DFT results

hydrogen-terminated silicon (110) with one Si-H bond per top-layer atom, etch step (*Si)(*SiH)2SiH + Cl2(g) → (*Si)(*SiH)2SiCl + HCl(g) (Cl2 replacing H), supercell cross-section 1.25 nm² by r2SCAN+rVV10 (remark: its k-points omit Γ, so the gap may be too wide) → calculated gap of the thin slab with its surface states (before the step) 2.07 eV, calculated gap of the thin slab with its surface states (after the step, with any gaseous product gone) 2.08 eV
amorphous SiO$_{2}$ surface with 1.4 free OH/nm², etch step (*O)SiF3 + HF(g) → *OH + SiF4(g) (HF breaking the last Si-O back bond, with a neighbouring group of the surface as the proton's relay; once the site has reacted with 2 HF), initial coordination shell of the reacting Si: 3 F at 1.56, 1.57 and 1.58 Å plus 1 O at 1.59 Å, scissile bond 1.59 Å, supercell area 1.45 nm² by HSE06-D3(BJ)//r2SCAN+rVV10 (remark: one patch of a glass that a learned potential made; one site of one small amorphous model; the surface is metastable, as it has a lower form) → calculated gap of the thin slab with its surface states (before the step) 7.06 eV, highest occupied level of the slab (before the step, relative to vacuum) -9.25 eV, lowest unoccupied level of the slab (before the step, relative to vacuum) -2.19 eV, calculated gap of the thin slab with its surface states (after the step, with any gaseous product gone) 6.98 eV, highest occupied level of the slab (after the step, with any gaseous product gone, relative to vacuum) -8.57 eV, lowest unoccupied level of the slab (after the step, with any gaseous product gone, relative to vacuum) -1.58 eV